Cs₂BaThSe₄ (P2/m, No. 10) by r²SCAN+rVV10 → Th quadrupolar coupling magnitude 1471 MHz, highest zero-field quadrupole resonance frequency of the Th nuclei 394 MHz
CsLiOsH₆ (Cm, No. 8) by r²SCAN → Li quadrupolar coupling magnitude 0.201 MHz, highest zero-field quadrupole resonance frequency of the Li nuclei 0.108 MHz